one-shot HSE06 on r2SCAN+rVV10 orbitals and geometries run on a free-standing (110) film of 5 cation layers cut from polar orthorhombic (Pmn21) HfO2, indexed on a 3.4 × 5.1 × 3.8 Å cell, with 1 HF taken up on each face per 47 Å² cell (remark: not checked against measurements) finished: surface energy (mean of both faces, relative to the crystal and free HF at 0 K) = 0.56 J/m², energy relative to the bulk monoclinic (P21/c) phase and free HF at 0 K = 300.2 meV per cation, energy of the crystal that it was cut from relative to the bulk monoclinic (P21/c) phase = 136.2 meV per cation, energy change from the bare film (per HF taken up, negative if favorable) = -2.119 eV
PBEsol on r2SCAN+rVV10 geometries run on isolated slab with 6 metal-atom layers built from bulk P21/c ZrO₂ in the (010) orientation, uncovered surfaces, 1×2 periodic cell (remark: not checked against measurements) finished: surface energy (mean of both faces) = 1.33 J/m², energy relative to the bulk monoclinic (P21/c) phase = 371.1 meV per cation, magnitude of the difference between its faces' vacuum levels = 0.00 eV